crystal, space group, method, density of electronic states g(E) within roughly 0.4 eV on either side of the Fermi level [states/eV per atom], VRH shear modulus G [GPa], Young's modulus (Voigt–Reuss–Hill average) [GPa], stiffness matrix element C11 [GPa], stiffness matrix element C12 [GPa], stiffness matrix element C13 [GPa]
tetragonal Hf2AlGe4, No. 115, HSE06 hybrid DFT, 0.228, 60.71, 153.7, 173.6, 103.3, 75.36